Q: What does r²SCAN ΔSCF on HSE06 geometries give for an O atom (bonded to 3 Hf at 2.02 to 2.25 Å; 2.3 Å from the defect's centre; 3.3 Å into the amorphous HfO2 from the SiO2/HfO2 interface nearest the channel's upper face) at an O vacancy (charge +2; 2.7 Å into the amorphous HfO2 from the SiO2/HfO2 interface nearest the channel's upper face) in a stack of HfO₂/SiO₂/Si(001) (remark: atoms' shifts narrowly missed their lab check; one small model of the interface; a final state kept from drawing electrons into an empty level; includes this model's interface dipole)?
A: The O 1s core-level shift (CLS) referenced to the mean binding energy within the a-SiO₂ on the channel's upper side in the absence of the defect is -0.87 eV.

Task: estimate the r²SCAN with HSE06 band edges result for Bi_Mg in normal spinel magnesium aluminate (remark: such peaks were too low in GaN).
Answer: free-to-bound emission peak (radiative electron capture, initial q = +2) 4.64 eV

Q: What does DFT (r2SCAN) give for cleavage on the (011) plane of TiSi (Pnma) (FeB-type structure, axes b < c < a, cut between atomic planes 0.62 Å apart, with Si outermost on both sides) (remark: r2SCAN probably overstates the clean faces' magnetism)?
A: The rigid decohesion energy at an opening of 0.15 Å is 0.123 J/m^2, the rigid decohesion energy at an opening of 0.3 Å is 0.433 J/m^2, the rigid decohesion energy at an opening of 0.45 Å is 0.860 J/m^2, the rigid decohesion energy at an opening of 0.6 Å is 1.344 J/m^2, the rigid decohesion energy at an opening of 0.65 Å is 1.511 J/m^2 and the rigid decohesion energy at an opening of 0.8 Å is 2.005 J/m^2.

Q: What does r²SCAN+rVV10 give for the reaction PH3(g) + Cl* → PH2* + HCl(g) (exchange with a surface group; the molecule's H atom bonds to the surface group's Cl atom, and the rest of the molecule stays on the surface) at a surface Ga atom on otherwise clean GaP(001)-2×4 with mixed dimers (with H bound to one P next to the site, in a cell of 2.36 nm²) (remark: not checked against measurements)?
A: The reactant adsorption energy (negative if bound) is -0.75 eV, the net energy change from isolated reactants to isolated products is 0.65 eV, the ΔE_rxn from separated reactants to products still adsorbed on the surface is 0.41 eV and the energy cost of releasing the product molecule from the surface into the gas phase is 0.24 eV.

Q: What does DD-PBE0 on HSE06 geometries give for Y_Zr-Ta_Zr in monoclinic zirconia (charge -1, spin 1/2, about C1 symmetry, nucleus: Ta with 7 O at 2.01 to 2.24 Å, part of the defect and with the most spin) (remark: transition-metal guests' couplings missed their lab check; much of the isotropic part may be the PAW potential's error; the PAW potential made test molecules' isotropic parts too large; the orbital term is left out, and may be large; the isotropic part lacks core polarization)?
A: The isotropic hyperfine interaction parameter for tantalum-181 is -497 MHz.

Q: What does G0W0@ωB97X-D3(BJ)//ωB97X-D3(BJ) give for gaseous MgCp(iPr) (name: (cyclopentadienyl)(isopropyl)magnesium) (remark: not checked against measurements)?
A: The ionization energy of occupied level 2, counted from the highest, degenerate levels grouped is 8.9 eV, the ionization energy of occupied level 3, counted from the highest, degenerate levels grouped is 11.5 eV, the ionization energy of occupied level 4, counted from the highest, degenerate levels grouped is 11.5 eV, the ionization energy of occupied level 5, counted from the highest, degenerate levels grouped is 13.1 eV, the ionization energy of occupied level 6, counted from the highest, degenerate levels grouped is 13.2 eV and the ionization energy of occupied level 7, counted from the highest, degenerate levels grouped is 13.5 eV.

Q: What does r²SCAN+rVV10 give for the band of the rock of CH3 bonded to N (mixed with the bend of NH bonded to Hf and N; the lower in wavenumber of 2 such; one mode per cell) at the reacting site after the step O-HfCl3* + Me2NNH2 → O-HfCl2(NHNMe2)* + HCl (earlier: HfCl4 binds at O-H and loses Cl as HCl) on OH-terminated α-cristobalite SiO₂(101) with 4.9 single Si-OH groups per nm² (supercell cross-section 1.6 nm²) (remark: not checked against measurements; the product may have lower forms)?
A: The IR intensity per cell from the dynamic dipole normal to the surface is 0.1 km/mol.

Q: What does r²SCAN+rVV10 give for a metal-ferroelectric-metal stack of (001)-oriented P4mm PbZr₀.₅Ti₀.₅O₃ and Ir(001) electrodes at zero bias (16 cation planes thick, ending in (Zr,Ti)O2 below and PbO above, ordered alloy, fcc Ir strained to fit the film, abrupt single-domain model, polarized away from the top interface) (remark: not checked against measurements; a band edge is near the Fermi level in r2SCAN+rVV10, so carriers may spill into the film)?
A: The mid-film out-of-plane polarization as a fraction of the bulk value is 88 %.

Task: estimate the hybrid DFT (HSE06) result for V_O-La_Hf in HZO (HfZrO₄) (Pc, monoclinic) (polar orthorhombic phase, Hf and Zr in alternate (001) planes, charge +2, spin 1/2, on the O site with 2 Hf and 1 Zr at a mean 2.11 Å, about C1 symmetry, nucleus: La with 8 O at 2.28 to 3.24 Å, part of the defect, 4.7 Å from the atom with the most spin) (remark: the defect's images may have set the spin's place; the isotropic part lacks core polarization).
Answer: principal ¹³⁹La hyperfine coupling of smallest magnitude 14.9 MHz, ¹³⁹La A-tensor principal component (intermediate in magnitude) 14.9 MHz and eigenvalue of the ¹³⁹La hyperfine interaction tensor with the largest absolute value 67.3 MHz

Q: What does ωB97M-V/SMD//B3LYP-D4 give for the first transition state in the aqueous cleavage of the Si-Ge bond of SiH2(OH)-Ge(SiH3)3 (a cluster model of SiGe) by F⁻ (3 further explicit waters, etchant at 1 mol/L, associative path; at this point: Si-F forms)?
A: The bond order (Wiberg) of the nascent Si–F bond is 0.20.

Task: estimate the DFT (r2SCAN) result for N on O's site next to Y on Hf's site in monoclinic HfO2 (P21/c) (in its lowest form at each charge) (remark: the supercell may bias an open shell's anisotropy; not checked against measurements).
Answer: algebraically smallest eigenvalue of Pij, the elastic dipole tensor, in the +3 charge state with EF at the valence-band edge (positive if the crystal expands) 10.5 eV, middle eigenvalue of the elastic dipole tensor, charge state +3, EF at the valence band maximum (positive for lattice expansion) 18.9 eV and maximum principal elastic dipole, charge +3, EF − E_VBM = 0 (positive for expansion) 23.3 eV

Q: What does ωB97M-V//ωB97X-D3(BJ) give for gaseous SeMePh (name: methyl(phenyl)selenium) (remark: not checked against measurements; the ion is at best metastable)?
A: The electron affinity (adiabatic, anion in loosely held pieces) is -0.22 eV and the VDE (fragmented anion, loosely held together) is 2.29 eV.